Simulation summary

1. Mo(110) with one threefold-site O atom per two top-layer Mo atoms (2×1 periodicity), surface Mo atom (bonded to O and 10 Mo, and to O of the adsorbate; 1.1 Å below the adsorbate-free surface's top heavy atom) beside intact adsorbed MeSO3H, adsorbate coverage of 0.89 per nm²: r²SCAN+rVV10 (remark: at best metastable, as a reacted form is lower) molybdenum–oxygen bond length 2.11 Å, smallest bond length d(Mo–Mo) 2.60 Å, maximum Mo–Mo bond length 3.24 Å, surface–adsorbate Mo–O bond length 2.23 Å